orthorhombic ordered TiNI0.5Cl0.5 (#25) by rev-vdW-DF2 -> atomic volume 18.7 A^3/atom
thortveitite-type Mn2P2O7 by r2SCAN -> maximum on-site magnetic moment 4.22 μ_B, J_s 0.00 T, min(E_non-FM) − E_FM -3 meV per magnetic atom